{"compound": "monoclinic La6GeAs3S2", "space_group": "No. 12", "method": "r2SCAN+rVV10", "mean Bader atomic volume of lanthanum [Å³]": 23.1, "mean Bader atomic volume of germanium [Å³]": 35.6, "mean Bader atomic volume of arsenic [Å³]": 34.8, "mean Bader atomic volume of sulfur [Å³]": 30.6}
{"compound": "orthorhombic PbO", "space_group": "No. 44", "method": "r2SCAN+rVV10", "mean Bader atomic volume of lead [Å³]": 23.6, "mean Bader atomic volume of oxygen [Å³]": 14.7}
{"compound": "orthorhombic BeCs2Se2", "space_group": "No. 65", "method": "r2SCAN+rVV10", "mean Bader atomic volume of cesium [Å³]": 38.3, "mean Bader atomic volume of beryllium [Å³]": 3.4, "mean Bader atomic volume of selenium [Å³]": 48.5}
{"compound": "VWCr3", "space_group": "Cmcm", "method": "r²SCAN", "mean Bader atomic volume of vanadium [Å³]": 10.6, "mean Bader atomic volume of tungsten [Å³]": 18.6, "mean Bader atomic volume of chromium [Å³]": 12.2}
{"compound": "monoclinic YPbLiS3", "space_group": "No. 12", "method": "r²SCAN", "mean Bader atomic volume of lithium [Å³]": 3.9, "mean Bader atomic volume of lead [Å³]": 24.3, "mean Bader atomic volume of yttrium [Å³]": 14.3, "mean Bader atomic volume of sulfur [Å³]": 30.9}
{"compound": "ScHf2Al9", "space_group": "P4/mmm", "method": "r²SCAN", "mean Bader atomic volume of scandium [Å³]": 11.5, "mean Bader atomic volume of hafnium [Å³]": 17.1, "mean Bader atomic volume of aluminum [Å³]": 17.4}
{"compound": "rutile-type CrO2", "method": "r2SCAN+U", "mean Bader atomic volume of chromium [Å³]": 6.8, "mean Bader atomic volume of oxygen [Å³]": 10.8}
{"compound": "monoclinic CrSr2F8", "space_group": "No. 12", "method": "r2SCAN+U", "mean Bader atomic volume of strontium [Å³]": 16.4, "mean Bader atomic volume of chromium [Å³]": 6.4, "mean Bader atomic volume of fluorine [Å³]": 15.4}